Calculated properties

r2SCAN meta-GGA run on Y4Al2O in I4/mmm finished: calculated energy band gap = 0.00 eV
r2SCAN meta-GGA run on SrAu2Al2 in I4/mmm, (112) surface finished: surface energy = 0.93 J m-2
r2SCAN+rVV10 with HSE06 band edges run on cubic Gd₂O₃(110) with a cubic YH₂(111) overlayer, lattice match 2 (remark: this method failed a lab check: a barrier's change between two metals on one substrate; 4f levels left out) finished: Schottky barrier Φn = 1.16 eV, Schottky barrier Φp = 4.23 eV
r2SCAN+rVV10 with HSE06 band edges run on orthorhombic YCuS₂(100) deposited on monoclinic SrGeO₃(10-1) finished: VBO (YCuS₂ − SrGeO₃) = 3.03 eV, CBO (YCuS₂ − SrGeO₃) = 0.411 eV
a dielectric-dependent hybrid + SOC run on β-Ga₀.₅Al₁.₅O₃/β-Ga₂O₃ interface (substrate: β-AlGaO₃(010)) (remark: this method failed a lab check: barrier for holes) finished: VBO (β-Ga0.5Al1.5O3 − β-Ga2O3) = -0.145 eV
r2SCAN+rVV10 run on Pm-3m ZrRh3(110) on R-3m KPrO2(10-14) finished: minimum interfacial distance = 2.07 Å, interface dipole potential step ΔV = 2.77 eV
r2SCAN+rVV10 run on P4/n SrBr2(001) on F-43m InP(100) finished: ideal work of separation = 0.376 J m-2, minimum interfacial distance = 2.65 Å, interface dipole potential step ΔV = -0.406 eV
r2SCAN+rVV10 with HSE06 band edges run on P42/nmc Nb4O5(201) on Pnma SrY2O4(100) (remark: this method failed a lab check: a barrier's change between two metals on one substrate) finished: Schottky barrier Φn = 2.07 eV, Schottky barrier Φp = 3.23 eV
r2SCAN+rVV10 run on Aem2 Bi2TeO5(100) on Pm-3m SrTiO3(100) finished: ideal work of separation = 1.28 J m-2, minimum interfacial distance = 2.08 Å, interface dipole potential step ΔV = -0.567 eV
r2SCAN+rVV10 run on orthorhombic LaRh(010) on an anti-ThCr2Si2-type La₂BiO₂(101) substrate finished: ideal work of separation = 1.38 J m-2, minimum interfacial distance = 2.46 Å, V_CPD = -0.333 eV
r2SCAN meta-GGA run on LaTi/amorphous Al₂O₃ interface (remark: a learned potential made the glass) finished: vacuum work function of the electrode cleaved from the insulator = 2.75 eV, rigid work of separation = 3.12 J m-2
r2SCAN+rVV10 run on hexagonal NbAu₂(10-10) on a cubic Cu₃Au(111) substrate finished: ideal work of separation = 3.76 J m-2, minimum interfacial distance = 2.63 Å, V_CPD = -0.790 eV
HSE06 + SOC run on GaSb/Zn₀.₁₂₅Cd₀.₆₂₅Mg₀.₂₅Se interface (substrate: GaSb(110)) (remark: this method failed a lab check: barrier for electrons) finished: CBO (Zn₀.₁₂₅Cd₀.₆₂₅Mg₀.₂₅Se − GaSb) = -0.469 eV
r2SCAN meta-GGA run on Ra3Lu4O9 in R-3m finished: high-frequency dielectric constant ε∞ (r2SCAN) = 4.12
r2SCAN+rVV10 with HSE06 band edges run on tetragonal ZnGeP₂(101) deposited on rhombohedral B₆P(01-12) finished: VBO (ZnGeP₂ − B₆P) = 1.28 eV, CBO (ZnGeP₂ − B₆P) = -0.0568 eV
a dielectric-dependent hybrid + SOC run on β-AlGa₀.₅In₀.₅O₃/β-Ga₂O₃ interface (substrate: β-Ga₂O₃(−201)) finished: CBO (β-Ga2O3 − β-AlGa0.5In0.5O3) = -0.294 eV, calculated band gap of β-AlGa0.5In0.5O3 = 5.13 eV, calculated band gap of β-Ga₂O₃ = 5.05 eV
HSE06 + SOC run on In₀.₆₈₇₅Al₀.₁₈₇₅Ga₀.₁₂₅P/Al₀.₈₁₂₅Ga₀.₁₈₇₅P₀.₇₅Sb₀.₂₅ interface (substrate: GaAs(001)) finished: CBO (Al₀.₈₁₂₅Ga₀.₁₈₇₅P₀.₇₅Sb₀.₂₅ − In₀.₆₈₇₅Al₀.₁₈₇₅Ga₀.₁₂₅P) = -0.182 eV, VBO (In₀.₆₈₇₅Al₀.₁₈₇₅Ga₀.₁₂₅P − Al₀.₈₁₂₅Ga₀.₁₈₇₅P₀.₇₅Sb₀.₂₅) = -0.253 eV, calculated band gap of In₀.₆₈₇₅Al₀.₁₈₇₅Ga₀.₁₂₅P = 1.96 eV, calculated band gap of Al₀.₈₁₂₅Ga₀.₁₈₇₅P₀.₇₅Sb₀.₂₅ = 1.53 eV
r2SCAN+rVV10 run on Cmcm NiB(010) on P63/mmc AuSn(10-11) finished: ideal work of separation = 2.03 J m-2, minimum interfacial distance = 2.19 Å, V_CPD = 0.514 eV
r2SCAN+rVV10 with HSE06 band edges run on monolayer MoTe2 on PdTe2 (remark: this method failed a lab check: a barrier's change between two contacts, against spectra) finished: Schottky barrier Φn = 0.833 eV, Schottky barrier Φp = 0.542 eV
r2SCAN+rVV10 run on tetragonal Mo₃B₂(100) on a monoclinic BiO₂(11-1) substrate finished: minimum interfacial distance = 1.74 Å, interface dipole potential step ΔV = -1.29 eV
r2SCAN+rVV10 run on Im-3m Na(110) on Fm-3m LaH2(111) finished: ideal work of separation = 0.622 J m-2, minimum interfacial distance = 2.41 Å, V_CPD = 0.385 eV
r2SCAN+rVV10 run on cubic CsBr(110) on a half-Heusler TaRuSb(110) substrate finished: ideal work of separation = 0.834 J m-2, minimum interfacial distance = 2.79 Å, interface dipole potential step ΔV = -2.42 eV
r2SCAN+rVV10 run on Fm-3m SrO(100) on P41212 TeO2(100) finished: ideal work of separation = 0.920 J m-2, minimum interfacial distance = 1.92 Å, interface dipole potential step ΔV = -1.42 eV
r2SCAN+rVV10 run on Pnma BaCu2S2(001) on P21 Te2O5(10-1), fit 2 finished: ideal work of separation = 1.62 J m-2, minimum interfacial distance = 2.07 Å, interface dipole potential step ΔV = -2.31 eV